First-principles data

formula, symmetry, method, calculated band gap [eV]
ZrHfCN, P3m1, GGA-PBE, 0.0